Simulation summary

Crystal & Symmetry & Case & Method & Result \\
\hline
Au$_{2}$CuLa & Cmcm, No. 63 & - & HISS & average volume per atom 21.9 Å3/atom \\
BiSeI & P6$_{3}$mc, No. 186 & - & PET-OMat-S+D3(BJ) (machine-learned potential) & K$_{0}$ 22 GPa \\
InGaSe2 & - & sheet & r²SCAN+D3(BJ) & ΔE$_{f}$ -0.59 eV per atom \\
NbHfSe$_{2}$Te$_{2}$ & P3m1, No. 156 & - & r²SCAN+rVV10 & ΔE$_{f}$ -0.96 eV per atom \\
AgAuNiRhMg$_{4}$ & R3m, No. 160 & 1/1 SL & GGA-PBEsol & average volume per atom 15.7 Å3/atom \\
YS2 & Immm & - & r²SCAN-L & theoretical bandgap 1.57 eV \\
AlVO4 & Fd-3m & - & DD-r²SCANH & theoretical bandgap 5.33 eV \\
MoP$_{2}$ & Cmc2$_{1}$, No. 36 & - & PET-OMAD-S (machine-learned potential) & average volume per atom 14.3 Å3/atom \\
AlSbGa$_{2}$Se$_{4}$Te$_{2}$ & R3m, No. 160 & 2/2 SL & HSE06+D3 & crystal density 5.351 g cm⁻³; mean nearest-neighbor separation 2.568 Å; cell parameter a 3.912 Å; cell parameter along the c axis 120.7 Å; Al–neighbour distance averaged over the 6 closest atoms 2.679 Å; Sb–neighbour distance averaged over the 6 closest atoms 2.894 Å \\
MoNbAs$_{2}$ & Imm2, No. 44 & 1/1 SL & r²SCAN & Mo–neighbour distance averaged over the 6 closest atoms 2.575 Å \\
Al2SbAs & Cmmm & 1 + 1 superlattice & sX-LDA & threshold energy for strong absorption (10 per micrometer) 2.689 eV; reflectance (589 nm) 31.35 %; refractive index n (λ = 589 nm) 3.543; imaginary part of the refractive index at 589 nm 0.076; refractive index n (λ = 193 nm) 1.113; imaginary part of the refractive index at 193 nm 2.556 \\
Sn3Se & Pmm2 & - & GGA-PBEsol & density of states within about 0.4 eV of the Fermi energy 0.448 states/eV per atom \\
GdZr2Pd2 & I4/mmm & - & GGA-PBEsol & average volume per atom 22.2 Å3/atom \\
SnTi$_{3}$ & Cmcm, No. 63 & - & PET-MAD-S 1.6 (machine-learned potential) & average volume per atom 18.0 Å3/atom \\
Co$_{8}$N & Fm-3m, No. 225 & - & SOGGA & magnetization M 1.23 Bohr magnetons per atom \\
Ga$_{2}$Se$_{2}$S & I4$_{1}$md, No. 109 & - & AM05 & reciprocal of the direction-averaged inverse hole effective mass 0.416 m₀ \\